Calculated properties

We ran MACE-MPA-0 (machine-learned potential) on Pd incorporated on the Si sublattice (site 2 of 2) in orthorhombic FeSi2 (1 in every 16 substituted) and found that its energy of substitution is 1.0 eV.
When the (11-20) facet of trigonal MgZnS2 (#156) (film thickness 7.8 Å) is calculated with mBEEF (remark: doubtful: it includes the strain energy of another functional's geometry), the surface energy σ is 0.5 J m-2.
When Cd substituting for Ag (site 3 of 3) in Ag3P11 (Cm) (1 in 6) is calculated with optB88-vdW, the calculated maximum bandgap in the neighbourhood of the Fermi energy is 0.712 eV and the calculated E_LUMO − E_HOMO is 0.000 eV.
We ran PBEsol on monoclinic Mg2PbSnTe4 (#10) and found that its average volume per atom is 29 A^3/atom.
We ran HSE12s on a neutral C interstitial in VWRh6 (P-6m2) (24-atom cell) and found that its DOS within ~0.4 eV of E_F is 0.571 states/eV per atom.
When Br incorporated on the Se sublattice in tetragonal Ba5Bi2OSe (#123) (1 in every 4 substituted) is calculated with PBEsol (remark: doubtful), the energy of substitution is 0.0 eV.
When Sn incorporated on the Al sublattice (site 2 of 2) in D022 NbAl3 (1 in every 27 substituted) is calculated with r2SCAN, the DOS within ~0.4 eV of E_F is 0.150 states/eV per atom.
We ran PBEsol on a neutral vacancy on the Sc sublattice in cubic ScTaCr4 (#216) (24-atom host supercell, chemical potentials taken from the elemental phases) and found that its defect formation energy is 5.1 eV.
We ran HSE06 on orthorhombic Sr2ZnPBi (#36) and found that its formation enthalpy is -0.9 eV atom⁻¹.
We ran r2SCAN+SOC on the (110) facet of cubic LiZrRhPb (#216) (film thickness 13.7 Å) and found that its work function φ is 3.2 eV.
When the (10-10) surface of Li3CeBi2 (P-3m1) (12.1 Å film) is calculated with HSEsol, the net spin moment is 0.2 μB/atom.
We ran MACE-MPA-0 (machine-learned potential) on the (100) surface of Pt2CuAl (I4/mmm) (8.0 Å film) and found that its surface energy σ is 1.6 J m-2.
When tetragonal ScVAu4 (#123) is calculated with HSE06, the DOS within ~0.4 eV of E_F is 0.324 states/eV per atom, the spin polarization ratio near the Fermi energy is 2.91 % and the maximum atom-resolved spin moment is 2.451 Bohr magnetons.
When the (10-10) facet of hexagonal Ca2RhZn3 (#194) (film thickness 13.8 Å) is calculated with LDA, the work function φ is 1.8 eV.
When Cd incorporated on the Ta sublattice (3-fold site) in trigonal Ba5Ta4O15 (#164) (1 in every 4 substituted) is calculated with PBEsol, the cell spin magnetic moment is 3 Bohr magnetons and the maximum atom-resolved spin moment is 0.894 Bohr magnetons.
When V3Mo2Ru (P4/mmm) is calculated with r2SCAN+SOC, the average volume per atom is 14 A^3/atom.